Calculated properties

crystal  symmetry  case  functional  remark  result
VZrI6  P-31m, trigonal  tellurium substituting for iodine, 1 of 18 replaced  HSE06+D3(BJ)  not the ground state  calculated largest gap near EF 1.070 eV; calculated energy gap between occupied and unoccupied states 1.070 eV; net spin magnetization integrated over the cell 8 μ_B; highest spin moment of any atom 2.590 μ_B
HfBe2  P6/mmm, hexagonal  -  r2SCAN  -  average volume per atom 13.0 Å3/atom
KRhSe2  R3m  (11-20) surface, 5.7 Å film  HSE06  -  calculated band-gap energy 0.39 eV
NiHfSi2  P4/nmm, tetragonal  iron substituting for nickel, 1 of 8 replaced  r2SCAN  -  unit cell dimension a 3.664 Å; c 8.778 Å; average of the 12 shortest interatomic distances from the doping site 2.597 Å; volume change per atom -0.210 %